Computed values

DFT (PBE) predicts that AlIn2Ga5As8 [Cm] has an energy of mixing from In3Ga5As8 and Al3Ga5As8 in the Cm structure of 5.530 meV/atom.